Calculated properties

formula  space group  method  result
HfPtSi  Imm2, orthorhombic  PET-OMAD-S (machine-learned potential)  energy of formation -1.1 eV per atom
LaNaSeTe  R-3m, rhombohedral  r²SCAN  density 4.741 g/cm³; mean distance to the nearest neighbour 3.014 Å; lattice constant a 4.969 Å; lattice constant c 36.21 Å; mean distance from the Na site to its 4 nearest neighbours 3.092 Å